compound & space group & system & method & remark & result \\
\hline
gas-phase dissociative ionization e⁻ + SiH2(OMe)2 → SiH(OMe)2 + H⁺ + 2 e⁻ & - & - & CCSD(T)//ωB97X-D3(BJ) & not checked against measurements & thermodynamic threshold energy at 0 K 17.66 eV \\
TiAl & P4/mmm & antisite disorder, long-range order parameter 0.00, where 1 is ordered and 0 random & DFT-PBEsol & - & RMS atomic displacement from lattice sites 0.09 Å; largest principal strain against the perfect crystal at equal volume (in any cell, uncertain by up to 2 points) 2.9 % \\
one platinum atom on an unsupported 1T-phase ZrS₂ monolayer with one sulfur vacancy on the upper side & - & landing site when arriving from above, periodic 47-atom sheet & HSE06+rVV10 on r2SCAN+rVV10 geometries & - & ε_HOMO relative to E_vac on the atom's side -7.11 eV; ε_LUMO relative to E_vac on the atom's side -4.96 eV \\
Cu-segregated Ru(0001)/wz-AlN(0001̄) coincidence interface, N-terminated & - & areal solute density 1/0.76 nm⁻², commensurate 4:3 surface cells, θ = 30°, ε(AlN) = 0.5%, 0.5% & DFT (r2SCAN) & not checked against measurements; an idealized interface, with no sites tried inside the AlN & lowest segregation energy, referenced to a substitutional site in bulk Ru (negative values favour segregation) -0.64 eV \\
baddeleyite-type HfO₂ & - & nitrogen in an interstitial position (Nᵢ), charge +3, C1 symmetry, local vibrational mode: the 2nd highest of 3, mainly a stretch of O-N & PBEsol at r2SCAN's lattice & its lab check passed, but had no case like this & harmonic vibrational wavenumber 1161 cm⁻¹ \\
clean Ir(111) & - & surface Ir atom (bonded to 9 Ir, and to O of the adsorbate; level with the adsorbate-free surface's top heavy atom; one of 2 alike) beside intact adsorbed hexafluoroacetylacetone (enol), surface coverage 0.98 nm⁻² & PBEsol ΔSCF on r2SCAN+rVV10 geometries & its lab check passed, but had no case like this & binding energy of the Ir 4f7/2 photoemission line (zero at the Fermi level, calibrated using one measured line) 60.47 eV; Ir 4f7/2 core-level shift with respect to the substrate line -0.34 eV \\
a-InGaZnO₄ cooled at a rate of 270 × 10¹² K/s & - & In atom (with a share of the trapped electrons; neighbours O at 2.09, 2.22, 2.25 and 2.26 Å; nearest metal In at 2.68 Å; 2.05 Å from the defect) at an O vacancy (charge 0; the missing O was bonded to 3 In and 1 Ga; nearest metals In at 1.5 Å, In at 2.1 Å, In at 2.4 Å, Ga at 2.8 Å and In at 3.7 Å) & DFT (r2SCAN) & such values missed their lab check, which had only other elements; a learned potential made the glass & ¹¹⁵In C_Q -395 MHz; EFG asymmetry parameter η 0.42 \\
gaseous Zr(O)H2⁻ & - & doublet, anion of: dihydridooxozirconium & ωB97X-D3(BJ) & - & E_ZPE 0.313 eV \\
sinoite (Si₂N₂O) & - & pair made of a carbon dopant on a nitrogen site and a carbon dopant on a nitrogen site (CN–CN), charge +1, spin 1/2, about C1 symmetry, nucleus: C with 3 Si at 1.84 to 1.86 Å, part of the defect, 2.68 Å from the atom with the most spin & PBEsol on HSE06 geometries & this charge is never the stable one & carbon-13 contact hyperfine coupling 9.00 MHz; axial component b of the carbon-13 hyperfine tensor (A∥ = a + 2b) 11.0 MHz; N↑ − N↓ in the atom's Voronoi cell 0.125 electrons \\
the aqueous cleavage of the Si-H bond of SiH(SiH3)2-H (a cluster model of silicon) by OH⁻ & - & 3 further explicit waters, etchant at 1 mol/L, associative path & ωB97M-V/SMD//B3LYP-D4 & this method missed its lab check & largest free energy barrier at 25 °C measured from the reactants or any preceding minimum 65.7 kJ/mol; log10 of the pseudo-first-order Eyring rate constant per bond in s⁻¹ at 25 °C and 1 mol/L etchant 1.3; base-10 logarithm of the second-order rate constant per bond in L/(mol·s) from the Eyring equation at 25 °C and infinite dilution 1.3 \\
the gas-phase ion-pair formation e⁻ + IrOF3 → IrOF2⁺ + F⁻ + e⁻ & - & - & r2SCAN-D4//ωB97X-D3(BJ) & not checked against measurements & thermodynamic threshold energy at 0 K 10.23 eV \\
amorphous SiO₂ film surface with an areal OH density of 4.1/nm² & - & reaction [C4H11O2Si]* + Mo(CO)6 → [C4H11O2Si]Mo(CO)5* + CO at a full inhibitor layer of butyltrihydroxysilane (bound by Si(nBu)(OH)3 + H* → SiC4H11O2* + H2O; 2.8 per nm²), less one molecule per cell,, 1.45 nm² surface unit cell & ωB97M-V//r2SCAN+rVV10 & not checked against measurements; one patch of a glass that a learned potential made; the slab has a lower form & apparent activation energy relative to the separated reactants 0.48 eV; activation energy E_a referenced to the adsorbed state 1.35 eV; reaction energy from the separated reactants to the adsorbed products 0.02 eV; ΔE, separated reactants → separated products 0.02 eV \\
perovskite modification of SrTiO₃ & - & epitaxial (111) film, -2% in-plane biaxial strain, P1̄ symmetry, axes a_pc ≤ b_pc ≤ c_pc & DFT-PBEsol & not checked against measurements & unit-cell edge length a 3.848 Å; cell length b 3.859 Å; lattice parameter c 3.866 Å; unit-cell volume per formula unit (V/Z) 57.36 Å³; mean interoctahedral B–X–B bond angle 169.6 °; greatest deviation of any interaxial angle from 90° 1.4 ° \\
amorphous oxide with a metal composition of In:Ga:Zn = 1:3:2 & - & Ga atom (bonded to 4 O; 2.75 Å from the defect) at interstitial H (charge +1; as a hydroxyl; nearest metals Ga at 2.4 Å, Zn at 2.6 Å, In at 2.6 Å, Ga at 2.7 Å and Zn at 2.9 Å) & DFT (r2SCAN) & not checked against measurements; a learned potential made the glass; without the cell's charged background, about 0.2 eV higher per unit of positive charge; with the core hole its sign may differ & initial-state Ga 1s core-level binding energy shift relative to the Ga average in the defect-free film 0.19 eV; initial-state gallium 1s core-electron binding energy minus that of the same atom without the defect 0.03 eV \\
one W atom on free-standing monolayer 1H-WS2 with a vacancy of one W and three of its S neighbours (cut from the upper face) & - & - & rev-vdW-DF2 on r2SCAN+rVV10 geometries & not checked against measurements; the top is a crossing of two electronic states; assumes that the spin changes freely; leaving the opening costs more; this method shows no barrier at that structure & ΔE‡ for downward passage through the sheet, relative to the landing site on the upper face -0.11 eV \\
gas-phase reaction GeH4 → GeH2 + H2 & - & - & r2SCAN-D4//PBE0-D3(BJ) & the same calculation in ωB97M-V missed its lab check & single-step enthalpy barrier at 298 K 191.5 kJ/mol \\
interstitial O at the (112)[11̄0] symmetric tilt grain boundary in C11b MoSi₂ & - & A = 0.82 nm² per solute & DFT-PBEsol & not checked against measurements & change in Griffith work of interfacial separation per solute atom (Rice-Wang, negative if embrittling), solute kept at the site where cleavage finds it -2.15 eV \\
amorphous oxide with a metal composition of In:Ga:Zn = 2:1:1 & - & O atom (bonded to 2 Ga and 1 Zn; 3.63 Å from the defect) at interstitial H (charge -1; as a hydroxyl; nearest metals In at 2.6 Å, In at 2.6 Å, Ga at 2.6 Å, In at 3.0 Å and In at 3.1 Å) & DFT (r2SCAN) & not checked against measurements; a learned potential made the glass; it may ionize in a larger cell; metals trap two of the electrons, and in HSE06 such forms are almost never as stable as charge +1; includes a lasting rearrangement of the glass; without the cell's charged background, about 0.2 eV higher per unit of positive charge; with the core hole its sign may differ & initial-state O 1s core-level binding energy shift relative to the O average in the defect-free film -0.01 eV; initial-state oxygen 1s core-electron binding energy minus that of the same atom without the defect -0.09 eV \\
gaseous GaH3(NMe3) & - & name: trihydrido(trimethylamine)gallium & ωB97M-V//ωB97X-D3(BJ) & the ion is at best metastable & Ga 4p weight in the excess-electron MO of the fragmented anion 81 %; Ga 4s weight in the excess-electron MO of the fragmented anion 9 %; H 1s weight in the excess-electron MO of the fragmented anion 7 %; r_rms of the excess-electron orbital (fragmented anion) 2.2 Å \\
gas-phase reaction AlH2I → AlI + H2 & - & - & transition-state theory on ωB97M-V//PBE0-D3(BJ) with Lindemann falloff & this method missed its lab check on main-group rates; the program warned about an electronic state & log10 of the pressure-dependent rate constant in s⁻¹ at 300 °C and 100 Pa of N₂ -15.8 \\
reaction CpH* → (Cp)* + H* on Rh(111) precovered with 7.9 CO per nm² & - & 1.01 nm² surface supercell & optB88-vdW//rev-vdW-DF2 & the same calculation in rev-vdW-DF2 missed its lab check on clean surfaces' barriers; any barrier to entering the layer is left out & apparent activation energy relative to the gas-phase reactant -1.48 eV \\
the gas-phase insertion Al(CH3)3 + SiCl2 → Al(SiCl2CH3)(CH3)2 & - & - & ωB97M-V//ωB97X-D3(BJ) & - & ΔH_rxn at 298 K -142.1 kJ/mol; reaction free energy ΔG at 100 °C and 1 bar -85.0 kJ/mol; reaction free energy ΔG at 200 °C and 1 bar -69.0 kJ/mol; reaction free energy ΔG at 300 °C and 1 bar -53.0 kJ/mol; reaction free energy ΔG at 400 °C and 1 bar -37.1 kJ/mol \\
Ta₂AlC MAX phase & P6₃/mmc, No. 194 & - & hybrid DFT (HSE06) & not checked against measurements & Fermi surface area (both spin channels included) 22.0 Å⁻²; Fermi velocity averaged over the Fermi surface 7.99 ×10⁵ m/s; N(E_F) 0.274 states/(eV atom) \\
amorphous Si₃N₄ surface with 4.3 NH₂ nm⁻² and 4.3 NH nm⁻² & - & reaction [C2H3O2]* + Hf(NMe2)4 → NMe2* + [C2H3O2]Hf(NMe2)3 (Hf(NMe2)4 = tetrakis(dimethylamido)hafnium) at a full inhibitor layer of acetic acid (bound by AcOH + NH2* → C2H3O2* + NH3; 4.3 per nm²), less one molecule per cell,, 1.16 nm² surface unit cell & rev-vdW-DF2//r2SCAN+rVV10 & not checked against measurements; its edge-sharing tetrahedra may be unusually reactive; one patch of a glass that a learned potential made; the separated products may be too high; the slab has a lower form & ΔE, separated reactants → separated products -0.88 eV \\